Simulation summary

GGA-PBE predicts that gallium on the silicon site (next to 4 C) in Si<sub>3</sub>C<sub>2</sub>Ge in I-4m2, No. 119 (substitution level 1/15) has a substitution energy E<sub>sub</sub> of -0.1 eV. SevenNet-l3i5 (machine-learned potential) predicts that Sn<sub>2</sub>Si<sub>3</sub>Ge<sub>11</sub> in Pm, No. 6 has a polycrystalline longitudinal sound velocity of 4.428 km s⁻¹, a transverse acoustic velocity v<sub>T</sub> in polycrystalline form of 2.356 km s⁻¹ and a Debye characteristic temperature from elastic data of 269.9 K. GGA-PBEsol predicts that a film, in (110) orientation, of PbSnTe<sub>2</sub> (t<sub>film</sub> ≈ 10 Å, surface ∥ parent {100}_cubic) has a calculated direct gap E<sub>g</sub>,dir of 0.220 eV. GGA-PBEsol predicts that Al<sub>2</sub>PSb in Pmm2, No. 25 has a bulk modulus B of 66 GPa. rev-vdW-DF2 predicts that a two-dimensional crystal of Sb<sub>2</sub>S<sub>3</sub> (diantimony trisulfide) in R-3m, No. 166 (1-layer) has a cleavage energy E<sub>cl</sub> of 0.3 J/m². PET-OMAD-S (machine-learned potential) gives Al<sub>2</sub>NP in R-3m, No. 166 an elastic modulus C<sub>44</sub> of 96.69 GPa, a Poisson's ratio (Hill) of 0.345, a polycrystalline longitudinal sound velocity of 8.140 km s⁻¹, a transverse acoustic velocity v<sub>T</sub> in polycrystalline form of 3.956 km s⁻¹ and a Debye characteristic temperature from elastic data of 580.8 K. DFT-LDA gives the (001) surface of PdNi4 in C2/m (10.6 Å film) a net magnetization of 0.6 μB per atom. AM05 gives the (111) surface of HfRh3 in Pm-3m (4.5 Å film) (remark: doubtful: it includes the strain energy of another functional's geometry) a surface energy per unit area of 2.5 J/m².